{"compound": "GeSi₂", "space_group": "P3m1", "system": "uniaxial [0001] strain of -1%", "method": "Tersoff (force field)", "energy relative to the unstrained structure [meV per atom]": 1.083, "σ_uniaxial (tensile > 0) [GPa]": -1.665}
{"compound": "ordered Hf₀.₅Zr₁.₅CN", "space_group": "Cm", "system": "(100) in-plane biaxial strain of +1.5%, no out-of-plane cell relaxation", "method": "PET-MAD-S 1.6 (machine-learned potential)", "energy relative to the unstrained structure [meV per atom]": 9.190, "average in-plane stress (tensile positive) [GPa]": 7.624}
{"compound": "TiSnF8", "system": "sheet, +2% biaxial strain in its plane", "method": "PET-MAD-S 1.6 (machine-learned potential)", "energy relative to the unstrained structure [meV per atom]": 8.594, "average in-plane stress σ_2D (+ tensile, − compressive) [N/m]": 2.039}
{"compound": "Fe₃TlTe₃", "space_group": "P6₃/m", "system": "+2% strain along [0001], no Poisson relaxation", "method": "PET-OMat-S (machine-learned potential)", "energy relative to the unstrained structure [meV per atom]": 1.474, "σ_uniaxial (tensile > 0) [GPa]": 0.959}
{"compound": "gamma-gallium monoselenide", "space_group": "R3m", "system": "(0001) in-plane biaxial strain of +1%", "method": "optB88-vdW", "energy relative to the unstrained structure [meV per atom]": 1.760, "average in-plane stress (tensile positive) [GPa]": 1.031}
{"compound": "ordered ZnS₀.₅Se₀.₅", "space_group": "P3m1", "system": "(0001) in-plane biaxial strain of -0.5%", "method": "Stillinger-Weber (force field)", "energy relative to the unstrained structure [meV per atom]": 0.477, "average in-plane stress (tensile positive) [GPa]": -0.706}
{"compound": "TlAlSe₂", "space_group": "I4/mcm", "system": "(100) in-plane biaxial strain of +0.75%", "method": "DFT-PBEsol", "energy relative to the unstrained structure [meV per atom]": 0.684, "average in-plane stress (tensile positive) [GPa]": 0.563}
{"compound": "CdZn₂O₃", "space_group": "Cm", "system": "uniaxial [100] strain of +1.5%", "method": "PBE+D3", "energy relative to the unstrained structure [meV per atom]": 0.790, "σ_uniaxial (tensile > 0) [GPa]": 1.239}
{"compound": "Ta₂NbN₃", "space_group": "R32", "system": "(10-10) in-plane biaxial strain of +1.6%", "method": "DFT (LDA)", "energy relative to the unstrained structure [meV per atom]": 12.76, "average in-plane stress (tensile positive) [GPa]": 12.35}
{"compound": "ordered W₀.₈Mo₀.₂N", "space_group": "Cm", "system": "+2% strain along [100], no Poisson relaxation", "method": "PET-MAD-S 1.6 (machine-learned potential)", "energy relative to the unstrained structure [meV per atom]": 6.728, "σ_uniaxial (tensile > 0) [GPa]": 10.41}
{"compound": "polar orthorhombic zirconium oxide", "system": "uniaxial [100] strain of -2.4%", "method": "DFT (LDA)", "energy relative to the unstrained structure [meV per atom]": 6.676, "σ_uniaxial (tensile > 0) [GPa]": -7.938}
{"compound": "Sn₃Ge₄Te₇", "space_group": "C2/m", "system": "(010) in-plane biaxial strain of +3%", "method": "PET-MAD-S 1.6 (machine-learned potential)", "energy relative to the unstrained structure [meV per atom]": 11.65, "average in-plane stress (tensile positive) [GPa]": 1.955}
{"compound": "PtPd₄", "space_group": "R-3m", "system": "uniaxial [0001] strain of +1%", "method": "EAM (force field)", "energy relative to the unstrained structure [meV per atom]": 0.856, "σ_uniaxial (tensile > 0) [GPa]": 1.896}
{"compound": "ordered Cd₀.₅Zn₀.₅S", "space_group": "P-4m2", "system": "(110) in-plane biaxial strain of +1%, no out-of-plane cell relaxation", "method": "DFT-PBE", "energy relative to the unstrained structure [meV per atom]": 1.422, "average in-plane stress (tensile positive) [GPa]": 1.265}
{"compound": "SnC (tin monocarbide)", "space_group": "R3m", "system": "(0001) in-plane biaxial strain of +0.75%", "method": "PET-MAD-S 1.6+D3(BJ) (machine-learned potential)", "energy relative to the unstrained structure [meV per atom]": 1.804, "average in-plane stress (tensile positive) [GPa]": 2.416}
{"compound": "InS", "system": "sheet, -1.6% uniaxial strain in its plane, at right angles to a shortest lattice vector", "method": "PET-OMAD-S+D3(BJ) (machine-learned potential)", "energy relative to the unstrained structure [meV per atom]": 1.389, "uniaxial membrane stress (negative in compression) [N/m]": -0.874}
{"compound": "PdTe2", "space_group": "P-3m1", "system": "+2% biaxial strain in the (0001) plane", "method": "MACE-MPA-0 (machine-learned potential)", "energy relative to the unstrained structure [meV per atom]": 6.123, "average in-plane stress (tensile positive) [GPa]": 1.908}
{"compound": "PtNi3", "space_group": "C2/m", "system": "+1% uniaxial strain along [001]", "method": "MEAM (force field)", "energy relative to the unstrained structure [meV per atom]": 0.900, "σ_uniaxial (tensile > 0) [GPa]": 2.396}
{"compound": "ordered AlSb₀.₂₅As₀.₇₅", "space_group": "P-43m", "system": "(001) in-plane biaxial strain of +1.5%", "method": "DFT-PBE", "energy relative to the unstrained structure [meV per atom]": 3.302, "average in-plane stress (tensile positive) [GPa]": 1.401}
{"compound": "ordered WS₀.₂₅Se₁.₅Te₀.₂₅", "space_group": "Cm", "system": "(100) in-plane biaxial strain of -0.75%", "method": "PET-OMat-S+D3(BJ) (machine-learned potential)", "energy relative to the unstrained structure [meV per atom]": 1.516, "average in-plane stress (tensile positive) [GPa]": -1.630}
{"compound": "Ag5CuIn2", "space_group": "Pmm2", "system": "+1% uniaxial strain along [010]", "method": "PET-OMAD-S (machine-learned potential)", "energy relative to the unstrained structure [meV per atom]": 0.222, "σ_uniaxial (tensile > 0) [GPa]": 0.319}
{"compound": "face-centered cubic iridium", "system": "(111) in-plane biaxial strain of +1.5%, no out-of-plane cell relaxation", "method": "SevenNet-0 (machine-learned potential)", "energy relative to the unstrained structure [meV per atom]": 13.42, "average in-plane stress (tensile positive) [GPa]": 9.520}
{"compound": "Mg₂PdZn", "space_group": "P4/mmm", "system": "uniaxial [110] strain of -2%", "method": "PET-OMat-S (machine-learned potential)", "energy relative to the unstrained structure [meV per atom]": 1.517, "σ_uniaxial (tensile > 0) [GPa]": -1.381}
{"compound": "LiAgGeO₃", "space_group": "Pmm2", "system": "+1% strain along [001], no Poisson relaxation", "method": "DFT-PBE", "energy relative to the unstrained structure [meV per atom]": -0.050, "σ_uniaxial (tensile > 0) [GPa]": 0.283}
{"compound": "zinc-blende ZnS", "space_group": "F-43m", "system": "+1% biaxial strain in the (111) plane, other dimensions held", "method": "CHGNet 0.3.0 (machine-learned potential)", "energy relative to the unstrained structure [meV per atom]": 1.522, "average in-plane stress (tensile positive) [GPa]": 1.266}
{"compound": "Ag₂PbGeSe₄", "space_group": "I-4", "system": "uniaxial [110] strain of -1%", "method": "DFT-PBE", "energy relative to the unstrained structure [meV per atom]": 0.264, "σ_uniaxial (tensile > 0) [GPa]": -0.271}
{"compound": "KLaSn₂O₆", "space_group": "P4/mmm", "system": "(110) in-plane biaxial strain of +2%", "method": "DFT-PBE", "energy relative to the unstrained structure [meV per atom]": 9.087, "average in-plane stress (tensile positive) [GPa]": 5.269}
{"compound": "ordered In₀.₅Ga₀.₅S₀.₅Se₀.₅", "space_group": "P3m1", "system": "(0001) in-plane biaxial strain of +2.4%", "method": "PBE+D3(BJ)", "energy relative to the unstrained structure [meV per atom]": 8.269, "average in-plane stress (tensile positive) [GPa]": 2.084}
{"compound": "3C-SiC", "space_group": "F-43m", "system": "+1% biaxial strain in the (111) plane", "method": "GFN1-xTB (tight binding)", "energy relative to the unstrained structure [meV per atom]": 3.407, "average in-plane stress (tensile positive) [GPa]": 4.763}
{"compound": "CuBiSCl2", "space_group": "Cmcm", "system": "-1% uniaxial strain along [010]", "method": "MACE-MPA-0 (machine-learned potential)", "energy relative to the unstrained structure [meV per atom]": 0.125, "σ_uniaxial (tensile > 0) [GPa]": -0.183}
{"compound": "CoAuNi2Si4", "space_group": "Pm", "system": "-1% biaxial strain in the (001) plane", "method": "PET-OMAD-S (machine-learned potential)", "energy relative to the unstrained structure [meV per atom]": 2.050, "average in-plane stress (tensile positive) [GPa]": -2.625}
{"compound": "VS2", "system": "sheet, -2.4% biaxial strain in its plane", "method": "MACE-MPA-0 (machine-learned potential)", "energy relative to the unstrained structure [meV per atom]": 9.512, "average in-plane stress σ_2D (+ tensile, − compressive) [N/m]": -2.279}